First-principles data

With LAK ΔSCF on r2SCAN geometries, we obtain for a Ga atom (neighbours O at 1.84, 1.88 and 1.95 Å; H at 1.54 Å; nearest metal Zn at 2.86 Å; 1.54 Å from the defect) at an O vacancy holding one H (charge -1; as H on metal; the missing O was bonded to 2 Ga and 1 Zn; nearest metals Ga at 1.7 Å, Zn at 1.9 Å, Ga at 2.5 Å, Zn at 3.2 Å and Ga at 3.3 Å) in amorphous phase of In-Ga-Zn-O with 1:3:6 cation stoichiometry (remark: not checked against measurements; a learned potential made the glass; it may ionize in a larger cell; metals trap two of the electrons, and in HSE06 such forms are almost never as stable as charge +1; without the cell's charged background, about 0.2 eV higher per unit of positive charge) a Ga 2p core-level shift (CLS) from the mean Ga binding energy in the pristine film of -0.06 eV.